Calculated properties

When O adatom on the Mo(321) surface with an initial Br areal density of 6.3 nm⁻² (surface cell area 1.11 nm²) is calculated with rev-vdW-DF2, the q_Bader(ads) is -1.06 e, the adsorption-induced work function change is 0.08 eV and the highest harmonic vibrational frequency of the adsorbate is 505 cm-1.

We ran rev-vdW-DF2 on N2H4* on Ir(111) at an EtCp precoverage of 1.2 nm⁻² (surface cell area 1.61 nm²) and found that its q_Bader(ads) is 0.21 e, its adsorption-induced work function change is -0.19 eV and its highest harmonic vibrational frequency of the adsorbate is 3378 cm-1.